[rev-vdW-DF2] ReNCl4 (space group I4, no. 79): volume = 22 Å³/atom
[PBEsol] ZrTiO4 (space group Pmn21), -0.8% biaxial strain in the (010) plane: lattice constant a = 3.861 Å, lattice constant b = 6.290 Å, lattice constant c = 9.191 Å, density = 3.022 g/cm³, mean distance to the nearest neighbour = 1.882 Å, shortest distance from Ti to its first shell of neighbours = 1.795 Å; vs observed: unstrained ZrTiO4 (orthorhombic, Pbcn): density 5.06 g/cm³